| crystal | space group | system | method | remark | result |
|---|---|---|---|---|---|
| In2Ga3Al2Sb7 | Imm2 | neutral Al-on-Sb antisite (site 5 of 7), 28-atom cell | DFT-LDA | doubtful | total magnetization of the cell 0.253 μB; maximum local spin moment 0.058 μB |
| InGa2Al5N8 | Pmm2 | neutral Al monovacancy (site 3 of 4), periodic cell with 32 atoms | r²SCAN | - | total magnetization of the cell 2.942 μB; maximum local spin moment 0.367 μB |
| NaLa2TaO6 | R3 | neutral Na on the La site (site 1 of 2), periodic cell with 30 atoms | GGA-PBEsol | - | total magnetization of the cell 2 μB |
| tungsten trioxide | P-421m | substitutional Au impurity at the W site, x_Au = 12.5% | EV93 | doubtful | total magnetization of the cell 0.971 μB |
| MgCdZn2O4 | Pm | substitutional N impurity at the O site (next to 2 Cd, 1 Mg and 1 Zn), x_N = 12.5% | GGA-PBEsol | - | total magnetization of the cell 1 μB; maximum local spin moment 0.424 μB |
| HMnCl3 | P-1 | neutral Cl monovacancy (site 2 of 3), periodic cell with 30 atoms | r2SCAN+rVV10 | not the ground state | total magnetization of the cell 29 μB; maximum local spin moment 4.534 μB |
| ScGeSb3Te7 | P3m1 | substitutional Zn impurity at the Sb site (site 3 of 3), 1 out of 9 | vdW-DF2 | doubtful: the moment doesn't fit the electron count, so bands are partly filled on this k-mesh | total magnetization of the cell 0.553 μB; maximum local spin moment 0.074 μB |
| KH4F5 | I41/a | substitutional Se impurity at the F site (3-fold site), 1 out of 20 | DFT-LDA | - | total magnetization of the cell 1 μB |
| 24R-SiC | R3m | Li substituting for Si (site 4 of 8), 3.12% Li | GGA-PBEsol | - | total magnetization of the cell 1 μB; maximum local spin moment 0.144 μB |
| Ba2LaRuO6 | R-3 | substitutional vanadium impurity at the Ru site, 1 out of 4 | r2SCAN+rVV10 | not the ground state | total magnetization of the cell 9 μB; maximum local spin moment 1.804 μB |
| In7GaTe3Se5 | P3m1 | substitutional P impurity at the Se site (site 2 of 5), 1 out of 15 | HSE06+D3(BJ) | doubtful | total magnetization of the cell 0.500 μB; maximum local spin moment 0.129 μB |
| Li2MnTeO6 | C2 | neutral Li monovacancy (6-fold site), periodic cell with 30 atoms | GGA-PBEsol | - | total magnetization of the cell 8 μB; maximum local spin moment 2.331 μB |
| Sc3PdAg3O8 | C2/m | neutral Sc vacancy (site 2 of 2), 30-atom cell | r²SCAN | - | total magnetization of the cell 3 μB; maximum local spin moment 0.672 μB |
| Cd3HgS2Te2 | R3m | P substituting for Te (next to 1 Cd and 3 Hg), 1 in 8 | GGA-PBEsol | doubtful | total magnetization of the cell 0.496 μB; maximum local spin moment 0.051 μB |
| MgMoN2 | P63/mmc | substitutional Au impurity at the Mg site, 1 out of 8 | r2SCAN+rVV10 | doubtful | total magnetization of the cell 0.400 μB; maximum local spin moment 0.140 μB |
| Sr5Bi3 | P63/mcm | Eu substituting for Sr (14-fold site), 1 in 20 | GGA-PBEsol | doubtful | total magnetization of the cell 5.15 μB |
| Ti2HgBr4 | C2/m | neutral Hg-on-Ti antisite, 28-atom cell | r²SCAN | doubtful: a missing or small moment may come from starting with too little spin, or none | total magnetization of the cell 0.041 μB; maximum local spin moment 0.024 μB |
| CsRbTe3 | Cc | As substituting for Te (5-fold site), 1 in 18 | GGA-PBEsol | - | total magnetization of the cell 1 μB; maximum local spin moment 0.285 μB |
| W3MoS2Se6 | Cm | Nb substituting for W (next to 6 Se), 1 in 6 | HLE16 | doubtful | total magnetization of the cell 0.489 μB; maximum local spin moment 0.199 μB |
| Na2SVO4F3 | P-1 | neutral H interstitial, 44-atom cell | GGA-PBEsol | - | total magnetization of the cell 9 μB; maximum local spin moment 1.782 μB |
| Ba2MgGe2O7 | P-421m | substitutional B impurity at the Ge site, 1 out of 4 | GGA-PBEsol | - | total magnetization of the cell 1 μB; maximum local spin moment 0.415 μB |
| α-molybdenum trioxide | - | substitutional Mn impurity at the Mo site, x_Mn = 12.5% | rVV10 | - | total magnetization of the cell 1 μB; maximum local spin moment 0.668 μB |
| ScIn2N3 | P3m1 | neutral In monovacancy (site 2 of 2), periodic cell with 24 atoms | GGA-PBEsol | doubtful: the cell isn't fully relaxed | total magnetization of the cell 2.996 μB; maximum local spin moment 0.487 μB |
| NaGaTe2 | I-42d | substitutional Ge impurity at the Ga site, 1 out of 8 | PBEsol+D3(BJ) | doubtful: the moment doesn't fit the electron count, so bands are partly filled on this k-mesh | total magnetization of the cell 0.742 μB; maximum local spin moment 0.120 μB |